DFT results

formula, symmetry, functional, result
monoclinic YZrCu, C2/m, r²SCAN, plasma frequency 2.56 eV; rms Fermi velocity 2.35 ×10⁵ m/s; resistivity times mean free path 19.3 ×10⁻¹⁶ Ω m²; lowest plasma frequency 1.95 eV; highest plasma frequency 3.09 eV; resistivity times mean free path along best axis 14.8 ×10⁻¹⁶ Ω m²
SrRuZnP, P4/nmm, r²SCAN, plasma frequency 4.25 eV; rms Fermi velocity 5.60 ×10⁵ m/s; resistivity times mean free path 17.4 ×10⁻¹⁶ Ω m²; lowest plasma frequency 1.53 eV; highest plasma frequency 5.10 eV; resistivity times mean free path along best axis 12.3 ×10⁻¹⁶ Ω m²
tetragonal Ag₃AuZn₄, I4/mmm, r²SCAN, plasma frequency 8.84 eV; rms Fermi velocity 14.1 ×10⁵ m/s; resistivity times mean free path 9.11 ×10⁻¹⁶ Ω m²; lowest plasma frequency 8.69 eV; highest plasma frequency 8.92 eV; resistivity times mean free path along best axis 8.87 ×10⁻¹⁶ Ω m²
monoclinic Mg₈Ir₂Au, C2/m, r²SCAN, plasma frequency 4.48 eV; rms Fermi velocity 6.43 ×10⁵ m/s; resistivity times mean free path 16.7 ×10⁻¹⁶ Ω m²; lowest plasma frequency 4.03 eV; highest plasma frequency 4.90 eV; resistivity times mean free path along best axis 13.9 ×10⁻¹⁶ Ω m²
monoclinic CrPd₆Cu₂, C2/m, r²SCAN, plasma frequency 2.76 eV; rms Fermi velocity 2.13 ×10⁵ m/s; resistivity times mean free path 16.9 ×10⁻¹⁶ Ω m²; lowest plasma frequency 2.25 eV; highest plasma frequency 3.01 eV; resistivity times mean free path along best axis 13.9 ×10⁻¹⁶ Ω m²
monoclinic Ba₆SbI₅, C2/m, r²SCAN+rVV10, plasma frequency 3.59 eV; rms Fermi velocity 6.27 ×10⁵ m/s; resistivity times mean free path 25.1 ×10⁻¹⁶ Ω m²; lowest plasma frequency 3.54 eV; highest plasma frequency 3.67 eV; resistivity times mean free path along best axis 24.1 ×10⁻¹⁶ Ω m²
orthorhombic Y₁₂Ni₅Sn, Immm, r²SCAN, plasma frequency 1.67 eV; rms Fermi velocity 1.73 ×10⁵ m/s; resistivity times mean free path 33.2 ×10⁻¹⁶ Ω m²; lowest plasma frequency 1.61 eV; highest plasma frequency 1.75 eV; resistivity times mean free path along best axis 31.2 ×10⁻¹⁶ Ω m²
α-LuAlB₄, -, r²SCAN, plasma frequency 4.09 eV; rms Fermi velocity 7.32 ×10⁵ m/s; resistivity times mean free path 23.2 ×10⁻¹⁶ Ω m²; lowest plasma frequency 3.12 eV; highest plasma frequency 5.44 eV; resistivity times mean free path along best axis 14.3 ×10⁻¹⁶ Ω m²
orthorhombic Ca₃Pd₄Ge₄, Immm, r²SCAN, plasma frequency 4.23 eV; rms Fermi velocity 5.85 ×10⁵ m/s; resistivity times mean free path 16.8 ×10⁻¹⁶ Ω m²; lowest plasma frequency 3.03 eV; highest plasma frequency 4.98 eV; resistivity times mean free path along best axis 12.4 ×10⁻¹⁶ Ω m²
tetragonal CaIr₃Ga₄, P4/mmm, r²SCAN, plasma frequency 4.56 eV; rms Fermi velocity 5.68 ×10⁵ m/s; resistivity times mean free path 14.5 ×10⁻¹⁶ Ω m²; lowest plasma frequency 4.17 eV; highest plasma frequency 4.74 eV; resistivity times mean free path along best axis 13.2 ×10⁻¹⁶ Ω m²
tetragonal Zn₂In₂Bi, P4/mbm, r²SCAN, plasma frequency 6.83 eV; rms Fermi velocity 10.9 ×10⁵ m/s; resistivity times mean free path 11.9 ×10⁻¹⁶ Ω m²; lowest plasma frequency 6.69 eV; highest plasma frequency 6.90 eV; resistivity times mean free path along best axis 11.7 ×10⁻¹⁶ Ω m²
monoclinic Sr₅Pd₄, C2/m, r²SCAN, plasma frequency 2.64 eV; rms Fermi velocity 4.99 ×10⁵ m/s; resistivity times mean free path 38.6 ×10⁻¹⁶ Ω m²; lowest plasma frequency 2.14 eV; highest plasma frequency 3.24 eV; resistivity times mean free path along best axis 27.9 ×10⁻¹⁶ Ω m²
NaLi2PuBi2, P-3m1, r²SCAN+rVV10, plasma frequency 0.72 eV; rms Fermi velocity 2.22 ×10⁵ m/s; resistivity times mean free path 417 ×10⁻¹⁶ Ω m²; lowest plasma frequency 0.36 eV; highest plasma frequency 0.85 eV; resistivity times mean free path along best axis 309 ×10⁻¹⁶ Ω m²
orthorhombic Ti₅Ga₂Te₂, Cmce, r²SCAN, plasma frequency 1.40 eV; rms Fermi velocity 1.82 ×10⁵ m/s; resistivity times mean free path 50.8 ×10⁻¹⁶ Ω m²; lowest plasma frequency 1.10 eV; highest plasma frequency 1.66 eV; resistivity times mean free path along best axis 37.3 ×10⁻¹⁶ Ω m²
orthorhombic Ca₃Pt, Pnma, r²SCAN, plasma frequency 2.63 eV; rms Fermi velocity 3.85 ×10⁵ m/s; resistivity times mean free path 29.2 ×10⁻¹⁶ Ω m²; lowest plasma frequency 2.22 eV; highest plasma frequency 2.90 eV; resistivity times mean free path along best axis 24.4 ×10⁻¹⁶ Ω m²
monoclinic Ti₃ZnC, C2/m, r²SCAN, plasma frequency 2.05 eV; rms Fermi velocity 2.10 ×10⁵ m/s; resistivity times mean free path 26.5 ×10⁻¹⁶ Ω m²; lowest plasma frequency 1.73 eV; highest plasma frequency 2.21 eV; resistivity times mean free path along best axis 23.4 ×10⁻¹⁶ Ω m²
tetragonal ZrNb₂Al₄, I4/mmm, r²SCAN, plasma frequency 1.92 eV; rms Fermi velocity 3.74 ×10⁵ m/s; resistivity times mean free path 53.5 ×10⁻¹⁶ Ω m²; lowest plasma frequency 1.89 eV; highest plasma frequency 1.98 eV; resistivity times mean free path along best axis 51.5 ×10⁻¹⁶ Ω m²
orthorhombic Sc₂Mg₃Fe₂, Cmmm, r²SCAN, plasma frequency 3.56 eV; rms Fermi velocity 4.89 ×10⁵ m/s; resistivity times mean free path 21.4 ×10⁻¹⁶ Ω m²; lowest plasma frequency 1.17 eV; highest plasma frequency 4.48 eV; resistivity times mean free path along best axis 14.0 ×10⁻¹⁶ Ω m²
orthorhombic Sr₄RhGa₃, Pmm2, r²SCAN, plasma frequency 2.57 eV; rms Fermi velocity 3.55 ×10⁵ m/s; resistivity times mean free path 28.1 ×10⁻¹⁶ Ω m²; lowest plasma frequency 1.99 eV; highest plasma frequency 3.02 eV; resistivity times mean free path along best axis 22.1 ×10⁻¹⁶ Ω m²
rhombohedral LaPd₆Al₁₂, R3̄m, r²SCAN, plasma frequency 2.83 eV; rms Fermi velocity 4.01 ×10⁵ m/s; resistivity times mean free path 27.5 ×10⁻¹⁶ Ω m²; lowest plasma frequency 2.80 eV; highest plasma frequency 2.88 eV; resistivity times mean free path along best axis 27.2 ×10⁻¹⁶ Ω m²
monoclinic Sr₆IrAu₃, P2₁/c, r²SCAN, plasma frequency 1.50 eV; rms Fermi velocity 2.72 ×10⁵ m/s; resistivity times mean free path 66.8 ×10⁻¹⁶ Ω m²; lowest plasma frequency 1.06 eV; highest plasma frequency 2.00 eV; resistivity times mean free path along best axis 42.0 ×10⁻¹⁶ Ω m²
rhombohedral YMg₂Au₄In, R3̄m, r²SCAN, plasma frequency 5.58 eV; rms Fermi velocity 8.23 ×10⁵ m/s; resistivity times mean free path 13.5 ×10⁻¹⁶ Ω m²; lowest plasma frequency 5.57 eV; highest plasma frequency 5.59 eV; resistivity times mean free path along best axis 13.4 ×10⁻¹⁶ Ω m²
triclinic Na₂AgMnBr₆, P1, r²SCAN+U+rVV10, plasma frequency 1.28 eV; rms Fermi velocity 3.25 ×10⁵ m/s; resistivity times mean free path 105 ×10⁻¹⁶ Ω m²; lowest plasma frequency 1.11 eV; highest plasma frequency 1.45 eV; resistivity times mean free path along best axis 83.7 ×10⁻¹⁶ Ω m²
monoclinic YAuZn₃, P2₁/m, r²SCAN, plasma frequency 4.60 eV; rms Fermi velocity 6.21 ×10⁵ m/s; resistivity times mean free path 16.8 ×10⁻¹⁶ Ω m²; lowest plasma frequency 4.31 eV; highest plasma frequency 4.99 eV; resistivity times mean free path along best axis 15.3 ×10⁻¹⁶ Ω m²
tetragonal Mg₂Au₂Bi, P4/mbm, r²SCAN, plasma frequency 6.85 eV; rms Fermi velocity 10.6 ×10⁵ m/s; resistivity times mean free path 12.2 ×10⁻¹⁶ Ω m²; lowest plasma frequency 6.01 eV; highest plasma frequency 8.28 eV; resistivity times mean free path along best axis 9.00 ×10⁻¹⁶ Ω m²
ScPd5Au6, Immm, r²SCAN, plasma frequency 4.95 eV; rms Fermi velocity 6.22 ×10⁵ m/s; resistivity times mean free path 13.2 ×10⁻¹⁶ Ω m²; lowest plasma frequency 4.84 eV; highest plasma frequency 5.05 eV; resistivity times mean free path along best axis 13.0 ×10⁻¹⁶ Ω m²
monoclinic La₄PtPTe₂, P2/m, r²SCAN+rVV10, plasma frequency 2.23 eV; rms Fermi velocity 2.80 ×10⁵ m/s; resistivity times mean free path 29.2 ×10⁻¹⁶ Ω m²; lowest plasma frequency 1.71 eV; highest plasma frequency 2.64 eV; resistivity times mean free path along best axis 21.0 ×10⁻¹⁶ Ω m²
cubic ZrTiTa₂, F4̄3m, r²SCAN, plasma frequency 5.64 eV; rms Fermi velocity 4.32 ×10⁵ m/s; resistivity times mean free path 7.20 ×10⁻¹⁶ Ω m²; spin polarisation of current 26 %
monoclinic Hf₃Co₂, C2/m, r²SCAN, plasma frequency 2.25 eV; rms Fermi velocity 2.23 ×10⁵ m/s; resistivity times mean free path 23.6 ×10⁻¹⁶ Ω m²; lowest plasma frequency 1.78 eV; highest plasma frequency 2.54 eV; resistivity times mean free path along best axis 19.8 ×10⁻¹⁶ Ω m²
La2Pd3PtIn2, P3m1, r²SCAN, plasma frequency 4.34 eV; rms Fermi velocity 5.84 ×10⁵ m/s; resistivity times mean free path 16.2 ×10⁻¹⁶ Ω m²; lowest plasma frequency 2.85 eV; highest plasma frequency 4.91 eV; resistivity times mean free path along best axis 12.8 ×10⁻¹⁶ Ω m²
Ti4Ir3Zn, Fmmm, r²SCAN, plasma frequency 3.58 eV; rms Fermi velocity 2.99 ×10⁵ m/s; resistivity times mean free path 12.5 ×10⁻¹⁶ Ω m²; lowest plasma frequency 3.14 eV; highest plasma frequency 3.80 eV; resistivity times mean free path along best axis 10.9 ×10⁻¹⁶ Ω m²
monoclinic Mg₂CoSn₂, P2₁/m, r²SCAN, plasma frequency 2.99 eV; rms Fermi velocity 4.10 ×10⁵ m/s; resistivity times mean free path 24.3 ×10⁻¹⁶ Ω m²; lowest plasma frequency 2.62 eV; highest plasma frequency 3.53 eV; resistivity times mean free path along best axis 18.5 ×10⁻¹⁶ Ω m²